First-principles data

When a (100)-oriented film of ordered Mg₀.₈Zn₀.₂O (parent-cubic {211} orientation, thickness of about 9 Å, with replacement of the outermost magnesium by tin) is calculated with HSE06, the calculated band gap is 1.9 eV.